crystal, case, functional, Bader charge of the reacting Ti atom at the transition state [e], Bader charge of the reacting Ru atom at the transition state [e], Bader charge of the reacting O atom at the transition state [e]
clean TiN(100), "reaction RuO4 → RuO3* + O* at a full inhibitor layer of trichloro(propyl)silane (bound by Si(nPr)Cl3 → SiC3H7Cl2* + Cl*; 1.7 per nm²), A = 1.78 nm² per cell", r²SCAN+rVV10, 1.98, 1.60, -0.97